Computed values

DFT (r2SCAN) predicts that MAX-phase niobium gallium carbide has an ε″ (interband, 3 eV) of 24 and an ε″ (interband, 5 eV) of 13.

DFT (r2SCAN) gives Sc2HfRh in Cmcm an ε″ (interband, 0.5 eV) of 62, an ε″ (interband, 0.75 eV) of 47, an ε″ (interband, 1 eV) of 36, an ε″ (interband, 1.25 eV) of 27, an ε″ (interband, 1.5 eV) of 24 and an ε″ (interband, 2 eV) of 19.

DFT (r2SCAN) predicts that La2Au4Al3 in Cmce has an ε″ (interband, 3 eV) of 8.8 and an ε″ (interband, 5 eV) of 7.3.

DFT (r2SCAN) predicts that cubic Nb6TaSb in Pm-3 has an ε″ (interband, 0.5 eV) of 135, an ε″ (interband, 0.75 eV) of 102, an ε″ (interband, 1 eV) of 70, an ε″ (interband, 1.25 eV) of 61, an ε″ (interband, 1.5 eV) of 41 and an ε″ (interband, 2 eV) of 27.

DFT (r2SCAN) predicts that Y3Zn4Ga4 in Immm has an ε″ (interband, 0.5 eV) of 28, an ε″ (interband, 0.75 eV) of 24, an ε″ (interband, 1 eV) of 28, an ε″ (interband, 1.25 eV) of 33, an ε″ (interband, 1.5 eV) of 29 and an ε″ (interband, 2 eV) of 26.

DFT (r2SCAN) predicts that tetragonal GaRu3Ge2 in P4/mmm has an ε″ (interband, 3 eV) of 15 and an ε″ (interband, 5 eV) of 6.9.

DFT (r2SCAN) predicts that Pd8In2Se in Immm has an ε″ (interband, 0.5 eV) of 59, an ε″ (interband, 0.75 eV) of 39, an ε″ (interband, 1 eV) of 32, an ε″ (interband, 1.25 eV) of 28, an ε″ (interband, 1.5 eV) of 26 and an ε″ (interband, 2 eV) of 19.

DFT (r2SCAN) predicts that VFe4Ni3 in Immm has an ε″ (interband, 0.5 eV) of 58, an ε″ (interband, 0.75 eV) of 53, an ε″ (interband, 1 eV) of 39, an ε″ (interband, 1.25 eV) of 35, an ε″ (interband, 1.5 eV) of 38 and an ε″ (interband, 2 eV) of 39.

DFT (r2SCAN) gives monoclinic AlAuCu in C2/m an ε″ (interband, 0.5 eV) of 54, an ε″ (interband, 0.75 eV) of 48, an ε″ (interband, 1 eV) of 44, an ε″ (interband, 1.25 eV) of 30, an ε″ (interband, 1.5 eV) of 20 and an ε″ (interband, 2 eV) of 11.

DFT (r2SCAN) gives Sr2Pd2In in Immm an ε″ (interband, 3 eV) of 6.4 and an ε″ (interband, 5 eV) of 3.4.

DFT (r2SCAN) gives orthorhombic Pt2CoS4 in Imma an ε″ (interband, 3 eV) of 10 and an ε″ (interband, 5 eV) of 5.5.

DFT (r2SCAN) gives hexagonal SnAu2Ba2P in P-6m2 an ε″ (interband, 0.5 eV) of 6.5, an ε″ (interband, 0.75 eV) of 8.5, an ε″ (interband, 1 eV) of 9.1, an ε″ (interband, 1.25 eV) of 15, an ε″ (interband, 1.5 eV) of 16 and an ε″ (interband, 2 eV) of 10.

DFT (r2SCAN) predicts that hexagonal Au3Pd3Mg in P63/m has an ε″ (interband, 3 eV) of 9.1 and an ε″ (interband, 5 eV) of 5.1.

DFT (r2SCAN) predicts that tetragonal GaIr4Ca2P3 in P-4m2 has an ε″ (interband, 0.5 eV) of 44, an ε″ (interband, 0.75 eV) of 47, an ε″ (interband, 1 eV) of 38, an ε″ (interband, 1.25 eV) of 34, an ε″ (interband, 1.5 eV) of 25 and an ε″ (interband, 2 eV) of 16.

DFT (r2SCAN) gives ScHfGa4 in Immm an ε″ (interband, 0.5 eV) of 50, an ε″ (interband, 0.75 eV) of 36, an ε″ (interband, 1 eV) of 28, an ε″ (interband, 1.25 eV) of 26, an ε″ (interband, 1.5 eV) of 26 and an ε″ (interband, 2 eV) of 21.

DFT (r2SCAN) gives rhombohedral InPd2Ba in R-3m an ε″ (interband, 0.5 eV) of 56, an ε″ (interband, 0.75 eV) of 37, an ε″ (interband, 1 eV) of 14, an ε″ (interband, 1.25 eV) of 7.8, an ε″ (interband, 1.5 eV) of 5.4 and an ε″ (interband, 2 eV) of 7.1.

DFT (r2SCAN) gives orthorhombic Pd2Rh3Mo3 in Immm an ε″ (interband, 3 eV) of 26 and an ε″ (interband, 5 eV) of 7.9.

DFT (r2SCAN) gives tetragonal Pd5La2Si in I4mm an ε″ (interband, 0.5 eV) of 43, an ε″ (interband, 0.75 eV) of 71, an ε″ (interband, 1 eV) of 55, an ε″ (interband, 1.25 eV) of 34, an ε″ (interband, 1.5 eV) of 25 and an ε″ (interband, 2 eV) of 14.

DFT (r2SCAN) gives monoclinic Ni7Ti3As4 in C2/m an ε″ (interband, 3 eV) of 15 and an ε″ (interband, 5 eV) of 7.9.

DFT (r2SCAN) gives monoclinic Pb2P3O10 in Cm an ε″ (interband, 0.5 eV) of 2.4, an ε″ (interband, 0.75 eV) of 3.2, an ε″ (interband, 1 eV) of 2.9, an ε″ (interband, 1.25 eV) of 1.0, an ε″ (interband, 1.5 eV) of 0.55 and an ε″ (interband, 2 eV) of 0.93.

DFT (r2SCAN) predicts that monoclinic PdNiB in P21/m has an ε″ (interband, 3 eV) of 14 and an ε″ (interband, 5 eV) of 6.5.

DFT (r2SCAN) gives YPt2GaAl in I-4m2 an ε″ (interband, 3 eV) of 7.8 and an ε″ (interband, 5 eV) of 6.4.

DFT (r2SCAN) gives Li4Tl3Pb in I4/mmm an ε″ (interband, 0.5 eV) of 196, an ε″ (interband, 0.75 eV) of 90, an ε″ (interband, 1 eV) of 34, an ε″ (interband, 1.25 eV) of 17, an ε″ (interband, 1.5 eV) of 8.8 and an ε″ (interband, 2 eV) of 3.5.

DFT (r2SCAN) gives tetragonal Zn2CaSi2 in P4/nmm an ε″ (interband, 0.5 eV) of 25, an ε″ (interband, 0.75 eV) of 25, an ε″ (interband, 1 eV) of 13, an ε″ (interband, 1.25 eV) of 8.8, an ε″ (interband, 1.5 eV) of 8.1 and an ε″ (interband, 2 eV) of 16.